Relaxed structures from a DFT study of Ag on Zn's site next to Li on Zn's site in ZnO (P63mc)

They can include metastable forms and reference structures, such as a clean host or a free molecule. Learned potentials proposed many of the starting structures, and made any amorphous part.

A periodic cell (AgLiO150Zn148, charge -2), relaxed in DD-r2SCAN (23.1% exact exchange):
300
Lattice="16.1289 0 0 -8.0644 13.968 0 0 0 15.5288" pbc="T T T"
Zn 1.612 4.656 0.001
Zn -0.001 7.449 0
Zn 3.225 7.449 0
Zn -4.839 10.242 0
Zn 8.063 10.242 0
Zn -6.452 13.035 0.002
O 6.437 1.858 1.934
O 9.677 1.861 1.877
O 12.916 1.858 1.934
O 8.061 4.657 1.903
O 11.292 4.657 1.903
O 9.677 7.46 1.95
O -0.001 13.021 1.941
O 3.225 13.021 1.941
O 0.002 1.861 1.969
O 3.223 1.861 1.969
O -1.604 4.662 1.958
O 1.612 4.656 1.971
O 4.828 4.662 1.958
O 0.001 7.449 1.97
O 3.224 7.449 1.97
O -3.217 7.453 1.96
O 6.442 7.453 1.96
O -4.839 10.244 1.97
O -1.614 10.241 1.968
O 1.612 10.238 1.965
O 4.838 10.241 1.968
O 8.064 10.244 1.97
O -6.452 13.035 1.974
O -3.228 13.034 1.965
O 6.452 13.034 1.965
Zn 8.071 0.934 2.515
Zn 11.282 0.934 2.515
Zn 6.459 3.724 2.54
Zn 9.677 3.718 2.512
Zn 12.894 3.724 2.54
Zn 8.065 6.507 2.546
Zn 11.288 6.507 2.546
Zn 1.612 0.932 2.591
Zn 4.844 0.932 2.584
Zn 14.509 0.932 2.584
Zn -0.004 3.724 2.589
Zn 3.229 3.724 2.589
Zn -1.616 6.516 2.591
Zn 1.612 6.517 2.591
Zn 4.84 6.516 2.591
Zn -3.227 9.309 2.59
Zn -0.001 9.313 2.589
Zn 3.225 9.313 2.589
Zn 6.451 9.309 2.59
Zn 9.677 9.308 2.591
Zn -4.836 12.105 2.591
Zn -1.608 12.109 2.584
Zn 1.612 12.109 2.579
Zn 4.833 12.109 2.584
Zn 8.061 12.105 2.591
O 8.045 0.923 4.473
O 11.308 0.923 4.473
O 6.442 3.714 4.5
O 9.677 3.723 4.477
O 12.912 3.714 4.5
O 8.067 6.531 4.506
O 11.286 6.531 4.506
O -1.613 12.105 4.549
O 1.612 12.11 4.544
O 4.837 12.105 4.549
O 1.612 0.932 4.56
O 4.835 0.929 4.551
O 14.518 0.929 4.551
O 0 3.724 4.555
O 3.225 3.724 4.555
O -1.616 6.516 4.557
O 1.612 6.519 4.56
O 4.84 6.516 4.557
O -3.225 9.312 4.556
O 0.001 9.311 4.557
O 3.223 9.311 4.557
O 6.45 9.312 4.556
O 9.677 9.317 4.558
O -4.838 12.106 4.56
O 8.063 12.106 4.56
Zn 9.677 1.858 5.106
Zn 8.073 4.646 5.139
Zn 11.28 4.646 5.139
Zn -0.007 1.862 5.177
Zn 3.232 1.862 5.177
Zn 6.471 1.864 5.156
Zn 12.882 1.864 5.156
Zn -1.635 4.645 5.174
Zn 4.859 4.645 5.174
Zn 1.612 4.653 5.176
Zn -3.243 7.437 5.176
Zn -0.006 7.448 5.18
Zn 3.23 7.448 5.18
Zn 6.467 7.437 5.176
Zn 9.677 7.435 5.161
Zn -4.838 10.24 5.178
Zn -1.613 10.248 5.176
Zn 4.837 10.248 5.176
Zn 8.062 10.24 5.178
Zn 1.612 10.256 5.177
Zn -6.452 13.037 5.177
Zn -3.218 13.039 5.177
Zn 6.443 13.039 5.177
Zn 0.004 13.064 5.173
Zn 3.22 13.064 5.173
O 9.677 1.599 6.984
O 7.871 4.767 7.031
O 11.482 4.767 7.031
O 0.002 1.854 7.146
O 3.223 1.854 7.146
O 6.446 1.855 7.119
O 12.907 1.855 7.119
O -1.575 4.653 7.137
O 1.612 4.655 7.144
O 4.8 4.653 7.137
O -3.209 7.485 7.14
O 0 7.45 7.147
O 3.224 7.45 7.147
O 6.434 7.485 7.14
O 9.677 7.464 7.132
O -1.613 10.244 7.143
O 1.612 10.241 7.143
O 4.838 10.244 7.143
O -4.842 10.252 7.148
O 8.066 10.252 7.148
O -6.452 13.036 7.146
O -3.232 13.036 7.146
O -0.022 13.003 7.128
O 3.246 13.003 7.128
O 6.457 13.036 7.146
Zn 6.45 3.719 7.749
Zn 12.903 3.719 7.749
Zn -1.626 6.509 7.749
Zn 4.851 6.509 7.749
Zn 1.612 12.127 7.748
Zn 1.612 0.929 7.767
Zn 4.854 0.936 7.764
Zn 8.082 0.931 7.794
Zn 11.271 0.931 7.794
Zn 14.499 0.936 7.764
Zn 0.007 3.717 7.764
Zn 3.218 3.717 7.764
Zn 1.612 6.517 7.759
Zn 8.061 6.518 7.751
Zn 11.293 6.518 7.751
Zn -3.225 9.324 7.766
Zn -0.001 9.315 7.759
Zn 3.225 9.315 7.759
Zn 6.449 9.324 7.766
Zn 9.677 9.31 7.763
Zn -4.839 12.111 7.767
Zn -1.614 12.107 7.769
Zn 4.838 12.107 7.769
Zn 8.063 12.111 7.767
Ag 9.677 3.648 8.005
O 1.612 0.93 9.737
O 4.836 0.937 9.734
O 8.048 0.914 9.725
O 11.305 0.914 9.725
O 14.517 0.937 9.734
O 0.01 3.722 9.736
O 3.214 3.722 9.736
O 6.427 3.731 9.724
O 12.926 3.731 9.724
O -1.609 6.52 9.727
O 1.612 6.517 9.733
O 4.833 6.52 9.727
O 8.053 6.53 9.727
O 11.3 6.53 9.727
O -3.225 9.319 9.738
O 0 9.307 9.732
O 3.225 9.307 9.732
O 6.449 9.319 9.738
O 9.677 9.312 9.736
O -4.84 12.108 9.738
O -1.617 12.096 9.738
O 1.612 12.091 9.723
O 4.842 12.096 9.738
O 8.064 12.108 9.738
O 9.677 3.703 10.235
Zn -0.008 1.861 10.348
Zn 3.232 1.861 10.348
Zn 6.501 1.862 10.332
Zn 12.852 1.862 10.332
Zn -1.609 4.654 10.343
Zn 4.834 4.654 10.343
Zn -3.224 7.45 10.342
Zn -0.002 7.448 10.345
Zn 3.226 7.448 10.345
Zn 6.448 7.45 10.342
Zn 9.677 7.43 10.338
Zn -4.84 10.243 10.348
Zn 1.612 10.248 10.342
Zn 8.064 10.243 10.348
Zn -3.215 13.046 10.343
Zn 6.439 13.046 10.343
Zn 0.013 13.069 10.331
Zn 3.212 13.069 10.331
Li 9.677 1.82 10.419
Zn 1.612 4.657 10.353
Zn 8.047 4.651 10.363
Zn 11.306 4.651 10.363
Zn -1.608 10.245 10.351
Zn 4.832 10.245 10.351
Zn -6.452 13.038 10.352
O 0.008 1.86 12.322
O 3.216 1.86 12.322
O 6.43 1.858 12.317
O 12.923 1.858 12.317
O -1.591 4.659 12.317
O 1.612 4.659 12.325
O 4.815 4.659 12.317
O 0.002 7.449 12.319
O 3.222 7.449 12.319
O -3.216 7.464 12.316
O 6.44 7.464 12.316
O 9.677 7.462 12.316
O -4.84 10.246 12.321
O -1.613 10.235 12.323
O 1.612 10.232 12.317
O 4.838 10.235 12.323
O 8.064 10.246 12.321
O -6.452 13.035 12.325
O -3.235 13.03 12.318
O -0.013 13.007 12.314
O 3.237 13.007 12.314
O 6.459 13.03 12.318
O 9.677 1.792 12.395
O 8 4.694 12.368
O 11.353 4.694 12.368
Zn 9.677 3.69 12.7
Zn 1.612 0.928 12.941
Zn 4.835 0.927 12.924
Zn 8.065 0.923 12.897
Zn 11.288 0.923 12.897
Zn 14.518 0.927 12.924
Zn 0.004 3.721 12.937
Zn 3.22 3.721 12.937
Zn 6.433 3.715 12.93
Zn 12.92 3.715 12.93
Zn -1.616 6.517 12.928
Zn 1.612 6.519 12.937
Zn 4.84 6.517 12.928
Zn 8.061 6.533 12.936
Zn 11.292 6.533 12.936
Zn -3.227 9.315 12.937
Zn 0 9.311 12.935
Zn 3.224 9.311 12.935
Zn 6.451 9.315 12.937
Zn 9.677 9.315 12.932
Zn -4.84 12.105 12.939
Zn -1.618 12.101 12.928
Zn 1.612 12.108 12.914
Zn 4.842 12.101 12.928
Zn 8.064 12.105 12.939
O 9.677 3.733 14.804
O 1.612 0.928 14.913
O 4.821 0.922 14.899
O 8.04 0.912 14.895
O 11.313 0.912 14.895
O 14.532 0.922 14.899
O 0.006 3.723 14.909
O 3.218 3.723 14.909
O 6.43 3.721 14.906
O 12.923 3.721 14.906
O -1.607 6.522 14.902
O 1.612 6.518 14.911
O 4.832 6.522 14.902
O 8.059 6.539 14.909
O 11.294 6.539 14.909
O -3.227 9.315 14.909
O -0.001 9.308 14.909
O 3.225 9.308 14.909
O 6.451 9.315 14.909
O 9.677 9.323 14.904
O -4.843 12.104 14.912
O -1.623 12.095 14.903
O 1.612 12.092 14.892
O 4.848 12.095 14.903
O 8.067 12.104 14.912
Zn 9.677 1.878 15.402
Zn 8.083 4.643 15.443
Zn 11.27 4.643 15.443
Zn -0.001 1.861 15.527
Zn 3.225 1.861 15.527
Zn 6.446 1.855 15.494
Zn 12.907 1.855 15.494
Zn -1.61 4.659 15.519
Zn 4.834 4.659 15.519
Zn -3.221 7.449 15.521
Zn 6.445 7.449 15.521
Zn 9.677 7.455 15.513
Zn -1.613 10.241 15.527
Zn 1.612 10.243 15.523
Zn 4.837 10.241 15.527
Zn -3.225 13.035 15.523
Zn 0 13.03 15.499
Zn 3.224 13.03 15.499
Zn 6.45 13.035 15.523

A periodic cell (AgLiO150Zn148, net moment 2 μB), relaxed in r2SCAN:
300
Lattice="16.1778 0 0 -8.0889 14.0103 0 0 0 15.6339" pbc="T T T"
Zn -0.011 1.877 0.005
Zn 3.235 1.864 0.005
Zn 6.48 1.877 0.005
Zn 9.708 1.873 0
Zn 12.939 1.872 0
Zn -1.626 4.68 0.005
Zn 1.617 4.674 0.003
Zn 4.853 4.674 0.003
Zn 8.096 4.68 0.005
Zn 11.324 4.681 -0.001
Zn 3.235 7.474 0.002
Li -4.854 10.222 0.032
Zn 1.614 10.272 0.003
Zn 4.856 10.272 0.003
Zn -6.505 13.083 0.028
Zn -3.203 13.083 0.028
Zn 0.011 13.079 0.006
Zn 3.235 13.08 0.006
Zn 6.458 13.079 0.006
O -0.002 1.873 1.982
O 3.235 1.87 1.982
O 6.472 1.873 1.982
O 9.707 1.871 1.978
O 12.941 1.871 1.978
O -1.618 4.67 1.981
O 1.618 4.67 1.98
O 4.852 4.67 1.98
O 8.088 4.67 1.981
O 11.324 4.67 1.977
O -3.233 7.471 1.977
O 0.003 7.471 1.976
O 3.235 7.471 1.979
O 6.467 7.471 1.976
O 9.703 7.471 1.976
O -4.854 10.279 1.983
O -1.611 10.277 1.98
O 1.62 10.275 1.981
O 4.85 10.275 1.981
O 8.081 10.277 1.98
O -6.483 13.09 1.995
O -3.225 13.09 1.995
O 0.004 13.081 1.983
O 3.235 13.08 1.983
O 6.466 13.081 1.983
Zn 1.616 0.943 2.616
Zn 4.854 0.943 2.616
Zn 8.09 0.937 2.608
Zn 11.324 0.938 2.607
Zn 14.557 0.937 2.608
Zn -0.002 3.741 2.609
Zn 3.235 3.739 2.608
Zn 6.472 3.741 2.609
Zn 9.708 3.74 2.606
Zn 12.94 3.74 2.606
Zn -1.621 6.545 2.599
Zn 1.617 6.54 2.606
Zn 4.853 6.54 2.606
Zn 8.091 6.545 2.599
Zn 11.324 6.545 2.593
Zn -0.003 9.34 2.599
Zn 3.235 9.339 2.607
Zn 6.472 9.34 2.599
Zn -3.262 9.359 2.57
Zn 9.732 9.359 2.57
Zn -4.854 12.113 2.576
Zn -1.612 12.137 2.608
Zn 1.619 12.141 2.607
Zn 4.851 12.141 2.607
Zn 8.082 12.137 2.608
O 1.616 0.94 4.592
O 4.854 0.94 4.592
O 8.09 0.937 4.586
O 11.324 0.936 4.585
O 14.558 0.937 4.586
O 0 3.738 4.587
O 3.235 3.738 4.586
O 6.469 3.738 4.587
O 9.706 3.736 4.584
O 12.942 3.736 4.584
O -1.614 6.537 4.58
O 1.619 6.537 4.585
O 4.851 6.537 4.585
O 8.084 6.537 4.58
O 11.324 6.535 4.575
O -3.232 9.34 4.572
O 0.005 9.339 4.579
O 3.235 9.339 4.585
O 6.465 9.339 4.579
O 9.702 9.34 4.572
O -1.616 12.147 4.586
O 1.618 12.143 4.585
O 4.851 12.143 4.585
O 8.086 12.147 4.586
O -4.854 12.153 4.575
Zn -0.005 1.871 5.214
Zn 3.235 1.872 5.214
Zn 6.474 1.871 5.214
Zn 9.707 1.87 5.213
Zn 12.94 1.87 5.213
Zn -1.619 4.673 5.209
Zn 1.617 4.672 5.214
Zn 4.853 4.672 5.214
Zn 8.089 4.673 5.209
Zn 11.324 4.673 5.207
Zn -3.236 7.475 5.189
Zn 0 7.473 5.207
Zn 3.235 7.473 5.212
Zn 6.47 7.473 5.207
Zn 9.706 7.475 5.189
Zn -4.854 10.278 5.179
Zn -1.618 10.271 5.191
Zn 1.617 10.274 5.209
Zn 4.852 10.274 5.209
Zn 8.088 10.271 5.191
Zn -6.469 13.076 5.205
Zn -3.239 13.076 5.205
Zn 0.002 13.079 5.209
Zn 3.235 13.078 5.211
Zn 6.468 13.079 5.209
O -0.003 1.869 7.192
O 3.235 1.871 7.192
O 6.473 1.869 7.192
O 9.706 1.869 7.191
O 12.941 1.869 7.191
O -1.618 4.669 7.188
O 1.618 4.67 7.193
O 4.852 4.67 7.193
O 8.088 4.669 7.188
O 11.324 4.669 7.187
O -3.236 7.467 7.172
O 0.001 7.472 7.186
O 3.235 7.471 7.191
O 6.469 7.472 7.186
O 9.705 7.467 7.172
O -4.854 10.279 7.173
O -1.611 10.275 7.173
O 1.618 10.274 7.188
O 4.851 10.274 7.188
O 8.081 10.275 7.173
O -6.472 13.077 7.19
O -3.236 13.078 7.19
O 0.003 13.079 7.187
O 3.235 13.078 7.189
O 6.467 13.079 7.187
Zn 1.616 0.936 7.811
Zn 4.854 0.936 7.811
Zn 8.09 0.934 7.819
Zn 11.324 0.934 7.817
Zn 14.558 0.934 7.819
Zn -0.002 3.738 7.817
Zn 3.235 3.738 7.822
Zn 6.471 3.738 7.817
Zn 9.706 3.737 7.815
Zn 12.941 3.737 7.815
Zn -1.619 6.539 7.808
Zn 1.616 6.539 7.817
Zn 4.853 6.539 7.817
Zn 8.089 6.539 7.808
Zn 11.324 6.54 7.805
Zn -3.231 9.338 7.779
Zn 0 9.34 7.812
Zn 3.235 9.34 7.816
Zn 6.47 9.34 7.812
Zn 9.701 9.337 7.779
Zn -4.854 12.142 7.809
Zn -1.614 12.139 7.802
Zn 1.618 12.141 7.814
Zn 4.851 12.141 7.814
Zn 8.084 12.139 7.802
O 1.618 0.94 9.79
O 4.852 0.94 9.79
O 8.087 0.933 9.797
O 11.324 0.935 9.795
O 14.56 0.933 9.797
O -0.001 3.737 9.796
O 3.235 3.734 9.802
O 6.47 3.737 9.796
O 9.706 3.737 9.794
O 12.941 3.737 9.794
O -1.616 6.537 9.787
O 1.617 6.537 9.796
O 4.853 6.537 9.796
O 8.086 6.537 9.787
O 11.324 6.542 9.784
O -3.223 9.333 9.757
O 0.001 9.338 9.791
O 3.235 9.338 9.795
O 6.469 9.338 9.791
O 9.693 9.333 9.757
O -4.854 12.142 9.804
O -1.611 12.136 9.779
O 1.619 12.139 9.791
O 4.85 12.139 9.791
O 8.08 12.136 9.779
Zn -0.002 1.87 10.425
Zn 3.235 1.867 10.428
Zn 6.472 1.87 10.425
Zn 9.706 1.869 10.422
Zn 12.941 1.869 10.422
Zn -1.619 4.673 10.419
Zn 1.616 4.671 10.425
Zn 4.854 4.671 10.425
Zn 8.089 4.673 10.419
Zn 11.324 4.676 10.417
Zn -3.234 7.474 10.413
Zn -0.002 7.472 10.422
Zn 3.235 7.472 10.422
Zn 6.471 7.472 10.422
Zn 9.704 7.474 10.413
Zn -4.854 10.249 10.352
Zn -1.62 10.271 10.416
Zn 1.617 10.273 10.422
Zn 4.853 10.273 10.422
Zn 8.089 10.271 10.416
Zn -6.488 13.081 10.407
Zn -3.22 13.081 10.407
Zn 0.002 13.073 10.422
Zn 3.235 13.076 10.419
Zn 6.468 13.073 10.422
O -4.854 10.064 12.297
O -0.017 1.891 12.402
O 3.235 1.861 12.41
O 6.487 1.891 12.402
O 9.709 1.873 12.4
O 12.938 1.873 12.4
O -1.621 4.672 12.398
O 1.618 4.669 12.404
O 4.852 4.669 12.404
O 8.091 4.672 12.398
O 11.324 4.671 12.395
O -3.227 7.447 12.385
O 9.696 7.447 12.385
O 0 7.469 12.4
O 3.235 7.468 12.4
O 6.47 7.469 12.4
O -1.619 10.269 12.392
O 1.618 10.267 12.4
O 4.852 10.267 12.4
O 8.089 10.269 12.391
O 0.041 13.08 12.397
O 3.235 13.08 12.396
O 6.429 13.08 12.397
O -6.644 13.156 12.357
O -3.064 13.156 12.358
Zn 8.094 0.932 13.026
Zn 11.324 0.934 13.027
Zn 14.554 0.932 13.025
Zn 1.597 0.958 13.04
Zn 4.872 0.958 13.04
Zn 3.235 3.736 13.032
Zn 9.709 3.739 13.028
Zn 12.939 3.739 13.028
Zn -0.007 3.751 13.035
Zn 6.477 3.751 13.035
Zn -1.615 6.534 13.038
Zn 1.617 6.539 13.031
Zn 4.852 6.539 13.031
Zn 8.085 6.534 13.038
Zn 11.324 6.539 13.027
Zn -0.002 9.337 13.034
Zn 3.235 9.334 13.031
Zn 6.472 9.337 13.034
Zn -1.56 12.126 13.039
Zn 1.636 12.132 13.034
Zn 4.834 12.132 13.034
Zn 8.029 12.126 13.039
Zn -3.217 9.303 13.068
Zn 9.687 9.303 13.068
Ag -4.854 12.069 13.08
O 1.609 0.941 15.013
O 4.861 0.941 15.013
O 8.091 0.936 15.006
O 11.324 0.936 15.006
O 14.557 0.936 15.006
O -0.004 3.743 15.011
O 3.235 3.734 15.01
O 6.474 3.743 15.011
O 9.707 3.738 15.005
O 12.941 3.738 15.005
O -1.623 6.54 15.01
O 1.615 6.54 15.008
O 4.855 6.54 15.008
O 8.093 6.54 15.01
O 11.324 6.538 15
O -3.234 9.345 14.997
O -0.002 9.348 15.008
O 3.235 9.34 15.008
O 6.472 9.348 15.008
O 9.704 9.345 14.997
O -1.604 12.148 15.012
O 1.624 12.142 15.011
O 4.846 12.142 15.011
O 8.074 12.148 15.012
O -4.854 12.187 15.163
Zn -3.25 7.515 15.626
Zn -0.009 7.48 15.631
Zn 6.478 7.48 15.631
Zn 9.719 7.515 15.626
Zn -1.658 10.263 15.63
Zn 8.128 10.263 15.63

A periodic cell (AgLiO150Zn148, charge -1, net moment 1 μB), relaxed in r2SCAN:
300
Lattice="16.1778 0 0 -8.0889 14.0103 0 0 0 15.6339" pbc="T T T"
Zn -0.017 1.892 0.002
Zn 3.235 1.871 0.001
Zn 6.487 1.892 0.002
Zn 9.709 1.877 -0.001
Zn 12.938 1.877 -0.001
Zn 1.615 4.679 0
Zn 4.855 4.679 0
Zn 3.235 7.478 -0.001
Zn 0.01 13.082 0.001
Zn 3.235 13.081 0.003
Zn 6.459 13.082 0.001
Li -4.854 10.263 0.075
Zn -6.526 13.128 0.052
Zn -3.182 13.128 0.052
O -0.011 1.887 1.982
O 3.235 1.884 1.983
O 6.48 1.887 1.982
O 9.709 1.875 1.979
O 12.939 1.875 1.979
O -1.622 4.678 1.976
O 1.616 4.678 1.98
O 4.854 4.678 1.98
O 8.092 4.678 1.976
O 11.324 4.675 1.97
O -3.233 7.48 1.959
O 0.003 7.476 1.97
O 3.235 7.476 1.978
O 6.466 7.476 1.97
O 9.702 7.48 1.959
O -4.854 10.282 2.006
O -1.609 10.282 1.969
O 1.622 10.279 1.977
O 4.848 10.279 1.977
O 8.079 10.282 1.969
O -6.506 13.113 2.034
O -3.202 13.113 2.034
O 0.013 13.087 1.98
O 3.235 13.084 1.981
O 6.456 13.087 1.98
Zn -4.854 12.14 2.533
Zn 8.089 0.941 2.607
Zn 11.324 0.94 2.607
Zn 14.558 0.941 2.607
Zn 1.613 0.966 2.622
Zn 4.857 0.966 2.622
Zn 3.235 3.749 2.608
Zn 9.709 3.745 2.601
Zn 12.939 3.745 2.601
Zn -0.005 3.751 2.608
Zn 6.475 3.751 2.608
Zn 1.615 6.546 2.604
Zn 4.854 6.546 2.604
Zn -1.624 6.552 2.587
Zn 8.094 6.552 2.587
Zn 11.324 6.555 2.573
Zn -0.004 9.345 2.59
Zn 3.235 9.344 2.604
Zn 6.473 9.345 2.59
Zn -3.257 9.365 2.567
Zn 9.727 9.365 2.567
Zn -1.603 12.141 2.606
Zn 1.621 12.144 2.607
Zn 4.849 12.144 2.607
Zn 8.073 12.141 2.606
O 8.091 0.94 4.587
O 11.324 0.937 4.587
O 14.557 0.94 4.587
O 1.615 0.955 4.598
O 4.855 0.955 4.598
O -0.001 3.741 4.587
O 3.235 3.744 4.588
O 6.47 3.741 4.587
O 9.706 3.737 4.581
O 12.942 3.737 4.581
O -1.612 6.536 4.569
O 1.619 6.539 4.583
O 4.851 6.539 4.583
O 8.082 6.536 4.569
O 11.324 6.533 4.556
O -3.225 9.338 4.568
O 0.009 9.338 4.571
O 3.235 9.341 4.583
O 6.46 9.338 4.571
O 9.695 9.338 4.568
O -1.606 12.148 4.585
O 1.62 12.145 4.586
O 4.849 12.145 4.586
O 8.075 12.148 4.585
O -4.854 12.159 4.554
Zn -4.854 10.286 5.147
Zn -0.006 1.875 5.22
Zn 3.235 1.877 5.224
Zn 6.476 1.874 5.22
Zn 9.707 1.872 5.213
Zn 12.941 1.872 5.213
Zn -1.62 4.675 5.207
Zn 1.616 4.673 5.215
Zn 4.853 4.673 5.215
Zn 8.09 4.675 5.207
Zn 11.324 4.675 5.201
Zn -3.237 7.472 5.174
Zn -0.002 7.475 5.202
Zn 3.235 7.474 5.211
Zn 6.472 7.475 5.202
Zn 9.707 7.472 5.174
Zn -1.613 10.275 5.184
Zn 1.617 10.276 5.208
Zn 4.853 10.275 5.208
Zn 8.083 10.275 5.184
Zn -6.469 13.079 5.178
Zn -3.239 13.079 5.178
Zn 0.003 13.082 5.214
Zn 3.235 13.079 5.215
Zn 6.466 13.082 5.214
O -4.854 10.27 7.143
O -0.001 1.866 7.197
O 3.235 1.866 7.2
O 6.471 1.866 7.197
O 9.706 1.866 7.191
O 12.942 1.866 7.192
O -1.616 4.664 7.185
O 1.619 4.668 7.194
O 4.851 4.668 7.194
O 8.085 4.664 7.185
O 11.324 4.662 7.18
O -3.234 7.451 7.153
O 0.001 7.47 7.181
O 3.235 7.47 7.19
O 6.468 7.47 7.181
O 9.704 7.451 7.153
O -1.602 10.277 7.161
O 1.62 10.273 7.187
O 4.849 10.273 7.187
O 8.072 10.277 7.161
O -6.477 13.077 7.162
O -3.231 13.077 7.162
O 0.003 13.078 7.191
O 3.235 13.076 7.193
O 6.466 13.078 7.191
Zn -3.226 9.331 7.74
Zn 9.695 9.33 7.74
Zn 1.617 0.922 7.819
Zn 4.852 0.922 7.82
Zn 8.088 0.932 7.824
Zn 11.324 0.933 7.82
Zn 14.56 0.932 7.824
Zn 0.001 3.732 7.822
Zn 3.235 3.731 7.827
Zn 6.469 3.732 7.822
Zn 9.706 3.735 7.815
Zn 12.942 3.735 7.815
Zn -1.619 6.535 7.807
Zn 1.616 6.537 7.818
Zn 4.854 6.537 7.818
Zn 8.088 6.535 7.807
Zn 11.324 6.537 7.798
Zn 0 9.339 7.811
Zn 3.235 9.339 7.818
Zn 6.47 9.339 7.811
Zn -4.854 12.144 7.767
Zn -1.624 12.141 7.804
Zn 1.616 12.14 7.819
Zn 4.854 12.14 7.819
Zn 8.093 12.141 7.804
O -3.201 9.311 9.709
O 9.671 9.311 9.709
O -4.854 12.13 9.745
O 1.622 0.915 9.794
O 4.848 0.915 9.794
O 8.086 0.928 9.801
O 11.324 0.932 9.797
O 14.562 0.928 9.801
O 0.003 3.724 9.799
O 3.235 3.724 9.804
O 6.467 3.724 9.799
O 9.705 3.731 9.792
O 12.942 3.731 9.792
O -1.611 6.525 9.782
O 1.618 6.531 9.795
O 4.851 6.531 9.795
O 8.081 6.525 9.782
O 11.324 6.533 9.774
O 0.005 9.333 9.787
O 3.235 9.336 9.795
O 6.465 9.333 9.787
O -1.624 12.134 9.777
O 1.616 12.139 9.796
O 4.854 12.139 9.796
O 8.093 12.134 9.777
Zn -4.854 10.236 10.252
Zn 3.235 1.85 10.432
Zn 0.011 1.851 10.431
Zn 6.459 1.851 10.431
Zn 9.703 1.863 10.426
Zn 12.945 1.863 10.426
Zn -1.615 4.663 10.421
Zn 1.618 4.663 10.427
Zn 4.852 4.663 10.427
Zn 8.085 4.663 10.421
Zn 11.324 4.671 10.417
Zn -3.234 7.472 10.403
Zn -0.003 7.468 10.42
Zn 3.235 7.468 10.423
Zn 6.473 7.468 10.42
Zn 9.704 7.472 10.403
Zn -1.627 10.266 10.404
Zn 1.615 10.27 10.424
Zn 4.855 10.27 10.424
Zn 8.097 10.266 10.404
Zn -6.451 13.048 10.447
Zn -3.257 13.048 10.447
Zn -0.014 13.064 10.424
Zn 3.235 13.072 10.423
Zn 6.484 13.064 10.424
O -4.854 10.005 12.163
O 0.003 1.866 12.406
O 3.235 1.86 12.409
O 6.467 1.866 12.406
O 9.704 1.863 12.402
O 12.943 1.863 12.402
O -1.613 4.658 12.398
O 1.62 4.667 12.405
O 4.849 4.667 12.405
O 8.083 4.658 12.398
O 11.324 4.659 12.393
O -3.221 7.431 12.373
O 9.691 7.431 12.373
O 0.003 7.467 12.397
O 3.235 7.469 12.4
O 6.467 7.467 12.397
O -1.617 10.261 12.378
O 1.618 10.267 12.401
O 4.852 10.267 12.401
O 8.087 10.261 12.378
O -6.546 13.089 12.387
O -3.162 13.088 12.387
O 0.017 13.07 12.4
O 3.235 13.075 12.399
O 6.453 13.07 12.4
Zn 1.624 0.901 13.036
Zn 4.846 0.9 13.036
Zn 8.081 0.925 13.026
Zn 11.324 0.931 13.028
Zn 14.566 0.925 13.026
Zn 0.004 3.728 13.031
Zn 3.235 3.724 13.034
Zn 6.466 3.728 13.031
Zn 9.705 3.733 13.025
Zn 12.943 3.733 13.025
Zn -1.612 6.526 13.03
Zn 1.618 6.535 13.03
Zn 4.852 6.535 13.03
Zn 8.081 6.526 13.03
Zn 11.324 6.537 13.013
Zn -3.23 9.302 13.029
Zn -0.008 9.338 13.029
Zn 3.235 9.336 13.031
Zn 6.478 9.338 13.029
Zn 9.7 9.302 13.029
Zn -1.607 12.127 13.033
Zn 1.623 12.135 13.029
Zn 4.847 12.135 13.029
Zn 8.077 12.127 13.033
Ag -4.854 11.775 13.305
O 8.095 0.942 15.007
O 11.324 0.938 15.007
O 14.552 0.942 15.007
O 1.6 0.974 15.014
O 4.87 0.974 15.014
O 3.235 3.748 15.012
O 9.709 3.741 15.003
O 12.939 3.741 15.003
O -0.009 3.758 15.008
O 6.479 3.758 15.008
O 1.614 6.548 15.008
O 4.855 6.548 15.008
O 11.324 6.544 14.99
O -1.628 6.551 15.005
O 8.098 6.551 15.005
O 3.235 9.345 15.008
O -3.253 9.367 14.97
O -0.008 9.355 15.005
O 6.477 9.355 15.005
O 9.722 9.367 14.97
O 1.625 12.145 15.007
O 4.845 12.145 15.007
O -1.604 12.16 15.014
O 8.074 12.16 15.014
O -4.854 12.274 15.299
Zn -1.63 4.691 15.631
Zn 8.1 4.691 15.631
Zn 11.324 4.689 15.624
Zn -3.255 7.537 15.605
Zn -0.012 7.487 15.624
Zn 6.482 7.487 15.624
Zn 9.725 7.537 15.605
Zn -1.671 10.275 15.614
Zn 1.61 10.276 15.631
Zn 4.86 10.276 15.631
Zn 8.141 10.275 15.614
